First-principles data

H segregated at the fcc Al Σ5 (310)[001] symmetric tilt GB, interstitial solute, N/A = 3.96 nm⁻² by r2SCAN meta-GGA (remark: the solute changed the boundary's structure) → shortest H-Al distance 1.79 Å, expansion normal to the boundary, relative to the clean one 0.16 Å